Crystal	Symmetry	Case	observed	Method	Remark	Result
Ag2 Sr1 Te2	C2/c, #15	(010) face, 8.8 Å thick film	-	HSE06 hybrid DFT	-	calculated band-gap energy 1.88 eV
Co1 Mo4 Ta5	-	(110) film, around 9 angstroms thick, outermost cobalt swapped out for ruthenium	-	r2SCAN meta-GGA	doubtful	E_vac − E_F 4.74 eV
Al2 Ca1 Mg1 Pt2	P-3m1, #164	-	-	r2SCAN meta-GGA	-	unit cell dimension a 4.366 Å; lattice parameter c 6.912 Å; ρ 7.400 g/cm³; mean NN distance 2.700 Å; separation of the closest pair of atoms 2.522 Å
As2 Ni7 Ta1	I4/mmm, #139	neutral vacant Ta site (Va_Ta), relative to the pure elements, supercell of 50 atoms	-	vdW-DF2	doubtful: it includes the strain energy of another functional's geometry	defect formation energy -0.12 eV
Hf1 Mg3 Pd4	P4/mmm, #123	(110) face, 9.2 Å thick film	-	r2SCAN meta-GGA	-	mean NN distance 2.684 Å; vertical distance between the film's topmost and bottommost nuclei 7.058 Å; separation of the closest pair of atoms 2.613 Å
TiMo2S6	Cm	Sb substituting for Mo (site 2 of 2), 1 in 6	-	r2SCAN meta-GGA	doubtful: it includes the strain energy of another functional's geometry	ΔE_sub 4.09 eV
Ag7 Au5	Pmm2, #25	neutral Au interstitial (Au_i), 36-atom simulation cell	-	r2SCAN meta-GGA	-	maximum host-atom displacement Δr_max 2.156 Å
Al1 Br2 Cl4 Ti1	P-1, #2	-	-	MACE-MPA-0 (machine-learned potential)	-	elastic Debye temperature θ_D 297.5 K
Co2 Y3	P-3m1, #164	(0001) face, 11.6 Å thick film	-	r2SCAN meta-GGA	-	DOS within ~0.2 eV of E_F 0.767 states/eV per atom
Al2 As5 Ga4 P1	R3, #146	Ge atom occupying a P lattice site (Ge_P), 1 of 4 replaced	-	DFT (PBEsol)	-	ΔE_sub 1.34 eV
N1 Pt1 Sc1 Ti2	I4/mcm, #140	neutral vacant Pt site (Va_Pt), 30-atom simulation cell	-	MS-B86bl	-	DOS within ~0.4 eV of E_F 0.579 states/eV per atom
hexagonal Ni3In	-	Ga atom occupying an In lattice site (Ga_In), 1 of 6 replaced	-	BLYP	-	DOS within ~0.4 eV of E_F 1.102 states/eV per atom; net spin magnetisation per cell 2.964 Bohr magnetons; maximum local spin moment 0.182 Bohr magnetons
Al1 Ba3 O6 Sc1	Cmcm, #63	-	-	DFT (PBEsol)	-	E_form -3.01 eV per atom
full-Heusler MnCo2Si	-	-	ordered moment = 3.57 μB (Heusler, for Mn)	HISS	-	DOS within ~0.4 eV of E_F 0.346 states/eV per atom; spin polarization near the Fermi level -16.88 %; maximum local spin moment 3.640 Bohr magnetons
D022 NbAl3	-	Au atom occupying a Nb lattice site (Au_Nb), 1 of 9 replaced	-	r2SCAN+SOC	-	ΔE_sub 2.44 eV
NbW2MoS8	Imm2	Sb substituting for W, 1 in 4	-	HSE06+D3(BJ)	-	DOS within ~0.4 eV of E_F 0.262 states/eV per atom
In1 Pd7	-	(100) film, film thickness ~8 Å	-	r2SCAN meta-GGA	-	E_vac − E_F 4.90 eV
Hf4ZrCu	P4/mmm	Ta substituting for Zr, 1 in 4	-	SOGGA	-	DOS within ~0.4 eV of E_F 1.065 states/eV per atom
Cl6 Cs1 Mn1 V1	P312, #149	(11-20) face, 6.3 Å thick film	-	DFT (PBEsol)	-	magnetic moment per atom 0.78 Bohr magnetons per atom
C1 Ga2 Ta4	-	(100) film, thickness ≈ 7 Å, indices referred to the ordered cell	-	r2SCAN meta-GGA	-	DOS within ~0.2 eV of E_F 0.570 states/eV per atom
Cd2 S1 Sn4 Te5	Cmmm, #65	-	-	OFR2	-	DOS within ~0.4 eV of E_F 0.179 states/eV per atom
C14 TaCo2	P6_3/mmc, #194	-	-	PBEsol+DMFT	-	largest paramagnetic-state d-shell local moment at long times 0.359 Bohr magnetons; largest unscreened (instantaneous) d-shell local moment 1.512 Bohr magnetons
Be1 Hf1 Si1	P6_3/mmc, #194	Ga atom occupying a Si lattice site (Ga_Si), 1 of 24 replaced	-	r2SCAN+SOC	doubtful: it includes the strain energy of another functional's geometry	ΔE_sub 0.35 eV
Cu2 P3 Sb1 Sn2	C2, #5	-	-	vdW-DF2	-	calculated band-gap energy 0.00 eV
Fe4 Pd4 Rh1	I4/mmm, #139	-	-	HSE06 hybrid DFT	-	calculated band-gap energy 0.00 eV
Ir1 La1 O1 Sb1	P4/nmm, #129	-	-	SevenNet-l3i5 (machine-learned potential)	-	atomic volume 20.9 Å³ per atom
Co8 Ir1	I4/mmm, #139	-	-	MACE-MPA-0 (machine-learned potential)	-	bulk modulus 208 GPa
InSe2	C2/m	sheet, 1 layer	-	HLE16	-	E_vac − E_CBM 6.06 eV
Fe2 Se1 Te3	Pm, #6	-	-	r2SCAN meta-GGA	-	unit cell dimension a 5.140 Å; lattice parameter b 3.817 Å; lattice parameter c 6.133 Å
Ag3 P1 Se4	Pmn2_1, #31	-	-	HSE06 hybrid DFT	-	calculated widest band gap in the vicinity of the Fermi level 1.430 eV; calculated gap between the highest occupied and lowest unoccupied levels 1.430 eV
Ag1 In1 Pt1 Sc1	-	(110) film, film thickness ~12 Å	-	MS0	doubtful	DOS within ~0.2 eV of E_F 0.444 states/eV per atom
Au5 Ti3	P4/mmm, #123	(110) face, 4.8 Å thick film	-	HISS	-	DOS within ~0.2 eV of E_F 0.290 states/eV per atom; spin polarization near the Fermi level -26.89 %; maximum local spin moment 1.587 Bohr magnetons